Computed values

MnTi2S6 (C2/m, no. 12) by r2SCAN → incompressibility 27 GPa
CrP2O7 (P21, no. 4), temperature: 300, mass of: Cr, mass: 200.0 by Boltzmann equation in r2SCAN, with Cr's mass set to 200 (remark: without scattering by spins) → average lattice thermal conductivity at room temperature (BTE, r2SCAN) with the atomic mass of one element changed 3.77 W m-1 K-1, lattice thermal conductivity along the most conductive direction at room temperature (BTE, r2SCAN, atomic mass of one element changed) 5.44 W m-1 K-1, minimum over directions of the lattice thermal conductivity κ_l at room temperature from r2SCAN Boltzmann transport with mass substitution on one element 2.86 W m-1 K-1, lattice thermal conductivity anisotropy κ_max/κ_min at room temperature with one element's mass changed (BTE, r2SCAN) 1.90, mean phonon thermal conductivity of the isotopically pure crystal at room temperature from the Boltzmann transport equation in r2SCAN, with the mass of one element altered 3.78 W m-1 K-1, a-axis lattice thermal conductivity κ_lat at room temperature with mass substitution on one element (r2SCAN, phonon BTE) 5.13 W m-1 K-1
AlTi2O5 (Cmcm), (011) surface by r2SCAN → work function φ 3.52 eV
ScMg2Ge2 (P-3m1, no. 164) by r2SCAN, from the Fermi surface → average plasma frequency ω_p 4.46 eV
Al2SbP (P-4m2, no. 115), temperature: 300, grain: 20 by r2SCAN → c-axis κ_lat at room temperature from first-principles Boltzmann transport (r²SCAN) 33.52 W m-1 K-1
Hg2Ge2AsP3 (C2, no. 5) by Boltzmann equation in r2SCAN (remark: without scattering by electrons) → max/min LTC anisotropy at room temperature (DFT-r2SCAN + BTE) 1.11, κ_lat along the lowest-conductivity axis (T = 300 K, BTE, r²SCAN) 1.88 W m-1 K-1, average lattice thermal conductivity at room temperature from the Boltzmann transport equation with r2SCAN 2.00 W m-1 K-1
KNa2GaO3 (Pnma, no. 62) by r2SCANh → net magnetic moment μ 0.00 μB per atom
MgGa2SnN4 (Pc, no. 7) by r2SCAN → ε_elec from r2SCAN 5.56